an index that was given by hand run on CaHfN2 (R-3m), gap: HSE06, wavelength: 365, pitch: 164, height: 292 (remark: with an index that was given by hand) finished: efficiency of a flat lens's zone at 365 nm = 13 %, film's refractive index n at 365 nm = 3.20, film's extinction coefficient k at 365 nm = 0.80
r²SCAN run on TiCrAs (P-62m) finished: ratio of the second-greatest to the greatest of the three principal plasma energies = 0.63, share of sunlight that a flat surface absorbs = 46 %, transmittance of daylight through a film 200 nm thick = 0.00 %, plasmonic quality −ε1/ε2 at 555 nm = 0.00, reflectance at 555 nm = 54 %, contrast of the reflectance between polarisations at 555 nm = 5 points